PBE+D3(BJ) run on Mo4S3Se3Te2 (space group Pm), -3% biaxial strain in the (001) plane, other dimensions held finished: energy relative to the unstrained cell = 27.40 meV/atom, mean in-plane stress, positive in tension = -7.683 GPa
PET-OMAD-S+D3(BJ) (machine-learned potential) run on hexagonal TlGaSSe (space group P-6m2, no. 187), +2% uniaxial strain along [1-100] finished: energy relative to the unstrained cell = 2.085 meV/atom, uniaxial stress, positive in tension = 1.334 GPa
MACE-MPA-0 (machine-learned potential) run on orthorhombic TiTaGe4 (space group F222, no. 22), +1% biaxial strain in the (100) plane finished: energy relative to the unstrained cell = 3.513 meV/atom, mean in-plane stress, positive in tension = 3.426 GPa
PET-OMat-S (machine-learned potential) run on monoclinic GeHf3O8 (space group C2, no. 5), +3.38% shear strain between [001] and [010] finished: energy relative to the unstrained cell = 1.945 meV/atom, shear stress = 0.681 GPa
GGA-PBE run on orthorhombic Ca3CdF8 (space group Cmmm, no. 65), -3% uniaxial strain along [001] finished: energy relative to the unstrained cell = 3.641 meV/atom, uniaxial stress, positive in tension = -2.588 GPa
PET-OMAD-S (machine-learned potential) run on rutile tungsten dioxide (space group P42/mnm, no. 136), +1.2% biaxial strain in the (001) plane finished: energy relative to the unstrained cell = 5.582 meV/atom, mean in-plane stress, positive in tension = 6.969 GPa
LDA run on Al2PAs (space group R3m), -0.5% biaxial strain in the (0001) plane finished: energy relative to the unstrained cell = 0.574 meV/atom, mean in-plane stress, positive in tension = -0.897 GPa
MACE-MPA-0 (machine-learned potential) run on orthorhombic nickel diantimonide (NiSb2) (space group Pnnm, no. 58), +2.4% biaxial strain in the (001) plane, other dimensions held finished: energy relative to the unstrained cell = 15.18 meV/atom, mean in-plane stress, positive in tension = 4.378 GPa
GGA-PBE run on low cristobalite (silica), +2.4% biaxial strain in the (001) plane, other dimensions held finished: energy relative to the unstrained cell = 2.505 meV/atom, mean in-plane stress, positive in tension = 1.302 GPa
AM05 run on orthorhombic BaPbTi2O6 (space group Pmm2, no. 25), +1.5% biaxial strain in the (100) plane (remark: doubtful: it relaxed to a cell whose proportions differ from the given one's by over 8%) finished: energy relative to the unstrained cell = 2.530 meV/atom, mean in-plane stress, positive in tension = 2.263 GPa
LDA run on rhombohedral Cs2CdSe2O6 (space group R-3m, no. 166), +1.5% biaxial strain in the (10-10) plane finished: energy relative to the unstrained cell = 1.718 meV/atom, mean in-plane stress, positive in tension = 1.193 GPa
SevenNet-0 (machine-learned potential) run on LiMnO2 (space group P2/c), +3% shear strain between [001] and [010] finished: energy relative to the unstrained cell = 1.398 meV/atom, shear stress = 1.535 GPa
GGA-PBEsol run on rhombohedral ordered AlP0.5Sb0.5 (space group R3m, no. 160), +1.6% biaxial strain in the (0001) plane, other dimensions held finished: energy relative to the unstrained cell = 5.962 meV/atom, mean in-plane stress, positive in tension = 2.369 GPa
PET-OMat-S (machine-learned potential) run on rhombohedral In7P6As (space group R3m, no. 160), +1.6% biaxial strain in the (0001) plane, other dimensions held finished: energy relative to the unstrained cell = 5.762 meV/atom, mean in-plane stress, positive in tension = 2.063 GPa
PET-OMat-S (machine-learned potential) run on Al2Cu (space group P-3m1), -2% biaxial strain in the (0001) plane finished: energy relative to the unstrained cell = 5.927 meV/atom, mean in-plane stress, positive in tension = -3.039 GPa
CHGNet 0.3.0+D3(BJ) (machine-learned potential) run on monoclinic TiGeN2O (space group Cc, no. 9), +0.75% shear strain between [001] and [100] finished: energy relative to the unstrained cell = 0.046 meV/atom, shear stress = 0.134 GPa
PET-OMat-S (machine-learned potential) run on tetragonal WPt (space group P4/mmm, no. 123), -3% uniaxial strain along [110] finished: energy relative to the unstrained cell = 8.361 meV/atom, uniaxial stress, positive in tension = -5.621 GPa
r²SCAN run on galena (PbS) (space group Fm-3m), +2.4% uniaxial strain along [001] finished: energy relative to the unstrained cell = 5.961 meV/atom, uniaxial stress, positive in tension = 2.905 GPa
rigid-ion Morse (force field) run on monoclinic Si2GeO6 (space group C2, no. 5), -2% biaxial strain in the (001) plane finished: energy relative to the unstrained cell = 2.664 meV/atom, mean in-plane stress, positive in tension = -1.595 GPa
PET-OMat-S+D3(BJ) (machine-learned potential) run on Ga3AlAs4 (space group Amm2), -4.5% uniaxial strain along [001] finished: energy relative to the unstrained cell = 9.479 meV/atom, uniaxial stress, positive in tension = -2.798 GPa
PET-OMAD-S (machine-learned potential) run on α-silicon nitride, -0.75% biaxial strain in the (0001) plane finished: energy relative to the unstrained cell = 1.646 meV/atom, mean in-plane stress, positive in tension = -3.408 GPa
r²SCAN+rVV10 run on WMoS2Se2 (space group P-6m2), +3% biaxial strain in the (0001) plane finished: energy relative to the unstrained cell = 26.81 meV/atom, mean in-plane stress, positive in tension = 7.153 GPa
PET-OMat-S (machine-learned potential) run on tetragonal Co4HfZrSi4 (space group P4/mmm, no. 123), +2.4% uniaxial strain along [110] finished: energy relative to the unstrained cell = 6.374 meV/atom, uniaxial stress, positive in tension = 6.143 GPa
SevenNet-l3i5 (machine-learned potential) run on monoclinic WGeSi (space group Cm, no. 8), +1.2% uniaxial strain along [100] finished: energy relative to the unstrained cell = 1.569 meV/atom, uniaxial stress, positive in tension = 2.829 GPa